Simulation summary

GeSi₃O₈ (space group C2/m, no. 12) by LDA => directional harmonic mean hole mass ⟨1/mh*⟩⁻¹ 1.221 mₑ
La₃YO₆ (space group Cm, no. 8) by r2SCAN+rVV10 (remark: doubtful) => directional harmonic mean hole mass ⟨1/mh*⟩⁻¹ 2.162 mₑ